Simulation summary

With DFT-r2SCAN, we obtain for the (01-12) surface of Zr2O (P-3m1) a work function φ of 3.16 eV.
Calculations on the (0 1 1) facet of AuCu (Pmma) with DFT-r2SCAN yield a work function φ of 4.90 eV.
With DFT-r2SCAN, we obtain for the (02-21) facet of Al₂HfGe₂ (P-3m1) a work function φ of 4.32 eV.
With DFT-r2SCAN, we obtain for the (12-32) surface of Lu2CuAl3 (R-3m) a work function φ of 3.72 eV.
With DFT-r2SCAN, we obtain for the (11-20) facet of Au₄PtBa (P-6m2) a work function φ of 4.11 eV.
With r²SCAN+rVV10, we obtain for the (1 0 1) facet of Ba₅Ge₃O (P4/ncc) a work function φ of 1.98 eV.
Calculations on the (1 1 1) facet of Ga₆AgSr (P4/mmm) with DFT-r2SCAN yield a work function φ of 3.89 eV.
With DFT-r2SCAN, we obtain for the (1 0 1) facet of Zn₄Mg₂La (I4/mmm) a work function φ of 4.23 eV.
Calculations on the (0001) facet of Cu₃Te (R-3m) with DFT-r2SCAN yield a work function φ of 4.81 eV.
With DFT-r2SCAN, we obtain for the (151) surface of TaW2B3 (Cmcm) a work function φ of 4.27 eV.
Calculations on the (013) surface of SrY4O6 (Cmcm) with DFT-r2SCAN yield a work function φ of 3.25 eV.
Calculations on the (11-20) surface of Rh2SbTe (P-6m2) with r²SCAN+rVV10 yield a work function φ of 4.89 eV.
Calculations on the (2 0 1) facet of AlPtCa (Pnma) with DFT-r2SCAN yield a work function φ of 3.35 eV.
With DFT-r2SCAN, we obtain for the (1 2 0) facet of Mn₃B (P4₂/n) a work function φ of 4.23 eV.
Calculations on the (100) surface of Cu7Al2O10 (C2/m) with DFT-PBEsol yield a work function φ of 5.08 eV.
Calculations on the (0001) facet of Cu₂CaBa₂Si₂ (R-3m) with r²SCAN+rVV10 yield a work function φ of 2.87 eV.
With DFT-r2SCAN, we obtain for the (0 1 0) facet of ZrSi2-type hafnium digermanide a work function φ of 4.28 eV.
With DFT-r2SCAN, we obtain for the (011) surface of HfV2N3 (Immm) a work function φ of 4.17 eV.
Calculations on the (0 1 0) facet of IrGd₂Te (Cmcm) with r²SCAN+rVV10 yield a work function φ of 3.87 eV.
With DFT-r2SCAN, we obtain for the (0 0 1) facet of Sn₄Fe (P4/mmm) a work function φ of 4.03 eV.
With DFT-r2SCAN, we obtain for the (11-20) facet of Ru₂MnPa (R-3m) a work function φ of 3.85 eV.
Calculations on the (0 1 0) facet of CuRhY₂As₂ (Pmmn) with DFT-r2SCAN yield a work function φ of 2.29 eV.
Calculations on the (1 1 2) facet of W₃Ti (Immm) with DFT-r2SCAN yield a work function φ of 4.80 eV.
With DFT-r2SCAN, we obtain for the (001) surface of CaFe2Si2 (I4/mmm) a work function φ of 2.16 eV.